Calculated properties

Ru (space group P63/mmc), Cu-F pair (Cu on Ru's site and F off-centre on a vacant Ru site), 96-site supercell, 3.19 Å apart, on lattice sites 2.65 Å apart, sharing no host neighbours, F beside 3 Ru by r2SCAN meta-GGA -> shortest F-Ru distance 2.18 Å, displacement of F off the lattice site 0.68 Å